First-principles data

At the BEEF-vdW, on RPBE's structures level, EuGe2-type BaSi2(01-11) surface shows an E_ads(H) from BEEF-vdW of -0.33 eV, a CO adsorption energy (BEEF-vdW) of -0.66 eV and a ΔE_H* − ΔE_CO* (BEEF-vdW) of 0.33 eV.
According to BEEF-vdW, on RPBE's structures, the (311) surface of Zr3Ir5Be2 [P4/mbm] (slab: large) has an E_ads(H) from BEEF-vdW of -0.796 eV.
At the BEEF-vdW, on RPBE's structures level, Ti4CO5(11-1) surface [C2, No. 5] (slab: large) shows an E_ads(H) from BEEF-vdW of -0.55 eV.
At the BEEF-vdW, on RPBE's structures level, Pt2NiGe(111) surface [Fmmm, No. 69] shows an E_ads(H) from BEEF-vdW of -0.36 eV, an OOH adsorption energy (BEEF-vdW) of 3.39 eV and a ΔE_H* − ΔE_OOH* (BEEF-vdW) of -3.75 eV.
At the BEEF-vdW, on RPBE's structures level, the (100) face of osbornite (TiN) shows an E_ads(H) from BEEF-vdW of 0.37 eV.
According to BEEF-vdW, on RPBE's structures, Zr3Te(110) surface [I-4, No. 82] has an E_ads(H) from BEEF-vdW of -0.75 eV.
At the BEEF-vdW, on RPBE's structures level, Zr3Sn4Sb2(201) surface [C2, No. 5] shows an E_ads(H) from BEEF-vdW of -0.25 eV.
At the BEEF-vdW, on RPBE's structures level, Fe5Ni7(113) surface [P4/mmm, No. 123] (slab: large) shows an E_ads(H) from BEEF-vdW of -0.41 eV.